Computed values

| compound | case | theory | remark | -1/-2 trap level above the InP valence band edge [eV] |
|---|---|---|---|---|
| P on In's site near the interface of Al2O3 on In-terminated InP(001) | 0.4 Å into the InP from interface 1, the upper cation-terminated (001) face of InP against Al2O3, at a site bonded to 3 O + 2 P | HISS | one site in one model; one charge is only metastable; the same calculation in HSE06 missed its lab check | 1.85 |